Ga2Au5La (Immm) by DFT (r2SCAN) → ε2 at 0.5 eV excluding the intraband (Drude) term 72, ε2 at 0.75 eV excluding the intraband (Drude) term 61, ε2 at 1 eV excluding the intraband (Drude) term 49, ε2 at 1.25 eV excluding the intraband (Drude) term 33, ε2 at 1.5 eV excluding the intraband (Drude) term 26, ε2 at 2 eV excluding the intraband (Drude) term 16
Pt2PdRh (P4/mmm) by DFT (r2SCAN) → ε2 at 0.5 eV excluding the intraband (Drude) term 120, ε2 at 0.75 eV excluding the intraband (Drude) term 67, ε2 at 1 eV excluding the intraband (Drude) term 50, ε2 at 1.25 eV excluding the intraband (Drude) term 41, ε2 at 1.5 eV excluding the intraband (Drude) term 33, ε2 at 2 eV excluding the intraband (Drude) term 24
Ir7Zr3Si4 (C2/m) by DFT (r2SCAN) → ε2 at 3 eV excluding the intraband (Drude) term 18, ε2 at 5 eV excluding the intraband (Drude) term 9.9
Hf4InC2Bi (P-6m2) by DFT (r2SCAN) → ε2 at 3 eV excluding the intraband (Drude) term 10, ε2 at 5 eV excluding the intraband (Drude) term 11
Au2Gd (I4/mmm) by DFT (r2SCAN) → ε2 at 3 eV excluding the intraband (Drude) term 11, ε2 at 5 eV excluding the intraband (Drude) term 8.8
Y8Ge3AsTe4 (R-3m) by r²SCAN+rVV10 → ε2 at 0.5 eV excluding the intraband (Drude) term 0.58, ε2 at 0.75 eV excluding the intraband (Drude) term 0.59, ε2 at 1 eV excluding the intraband (Drude) term 2.5, ε2 at 1.25 eV excluding the intraband (Drude) term 7.1, ε2 at 1.5 eV excluding the intraband (Drude) term 12, ε2 at 2 eV excluding the intraband (Drude) term 11
AlZn2Mg5Ca2 (P4/mbm) by DFT (r2SCAN) → ε2 at 3 eV excluding the intraband (Drude) term 5.7, ε2 at 5 eV excluding the intraband (Drude) term 2.4
ZrV (P4/nmm) by DFT (r2SCAN) → ε2 at 3 eV excluding the intraband (Drude) term 18, ε2 at 5 eV excluding the intraband (Drude) term 7.9